{"compound": "orthorhombic Ba₄P₂O", "space_group": "Cmce, #64", "method": "r²SCAN", "formation energy [eV/atom]": -1.69}
{"compound": "AlGeO3", "space_group": "R-3", "method": "r²SCAN", "density [g/cm³]": 5.32, "energy above competing phases [meV/atom]": 454, "cohesive energy [eV/atom]": 5.21}
{"compound": "Cu2MgSnTe4", "space_group": "I-42m", "method": "strained cells' levels (r²SCAN, without spin-orbit coupling)", "holes' deformation potential [eV]": 1.6}
{"compound": "orthorhombic GaAsSe", "space_group": "Pnma, #62", "method": "rev-vdW-DF2", "calculated band gap [eV]": 1.02}
{"compound": "orthorhombic Li₂LaAu", "space_group": "Pmmn, #59", "method": "Eliashberg theory (on r²SCAN's linear response, with PBEsol's spin-orbit correction)", "Sommerfeld coefficient γ in r2SCAN, with any correction for spin-orbit coupling [mJ/(mol K²)]": 7.98, "superconducting temperature by anisotropic Eliashberg theory in r2SCAN, with any correction for spin-orbit coupling [K]": 0.6, "electron-phonon coupling λ": 0.51, "superconducting temperature by isotropic Eliashberg theory [K]": 0.6, "London penetration depth without defects in r2SCAN, with any correction for spin-orbit coupling [nm]": 89, "coherence length without defects in r2SCAN, with any correction for spin-orbit coupling [nm]": 509}
{"compound": "tetragonal Li₈CaCd₄", "space_group": "I4/mmm, #139", "method": "r²SCAN", "shear modulus [GPa]": 12, "Young's modulus [GPa]": 32}
{"compound": "Al8SiO14", "space_group": "Pmc21", "method": "r²SCAN with independent particles and HSE06's gap, where absorption reaches 1 per μm", "remark": "1.33 eV above the gap", "photon energy at which absorption reaches 1 per μm [eV]": 6.45}
{"compound": "tetragonal ordered ZnSn₀.₅Ge₀.₅P₂", "space_group": "I4̄, #82", "system": "temperature: 300, grain: 20, mass of: Sn, mass: 72.6", "method": "Boltzmann equation in the hybrid HSE06, with Sn's mass set to 72.6", "mean lattice thermal conductivity at 300 K by the Boltzmann equation in HSE06, with one element's mass changed [W/(m K)]": 35.01, "lattice thermal conductivity in its best direction at 300 K by the Boltzmann equation in HSE06, with one element's mass changed [W/(m K)]": 35.04, "lattice thermal conductivity in its worst direction at 300 K by the Boltzmann equation in HSE06, with one element's mass changed [W/(m K)]": 35.00, "ratio of the best direction's lattice thermal conductivity to the worst's at 300 K by the Boltzmann equation in HSE06, with one element's mass changed": 1.00, "mean lattice thermal conductivity with one isotope of each element at 300 K by the Boltzmann equation in HSE06, with one element's mass changed [W/(m K)]": 37.24, "mean width of the phonons, as a share of their frequency, at 300 K by the Boltzmann equation in HSE06, with one element's mass changed [%]": 0.77}
{"compound": "MgCd3Se4", "space_group": "I-42m", "method": "r²SCAN", "density [g/cm³]": 4.99, "energy above competing phases [meV/atom]": 3, "cohesive energy [eV/atom]": 2.82}
{"compound": "A15 Nb₃Ir", "method": "phonons alone in r²SCAN, at 300 K", "mean free path of electrons at 300 K in r2SCAN [nm]": 5.4}
{"compound": "triclinic Na₄Ni₅O₁₀", "space_group": "P1̄, #2", "method": "Boltzmann equation in r²SCAN+U", "share of the lattice thermal conductivity that is tunnelling between modes at 300 K by the Boltzmann equation in r2SCAN+U [%]": 6.03, "mean width of the phonons, as a share of their frequency, at 300 K by the Boltzmann equation in r2SCAN+U [%]": 1.33}
{"compound": "Ta2ZnGa2Al3", "space_group": "P-4m2", "method": "r²SCAN", "density [g/cm³]": 8.64, "energy above competing phases [meV/atom]": 19, "cohesive energy [eV/atom]": 4.52, "states at Fermi level [per eV per atom]": 0.243}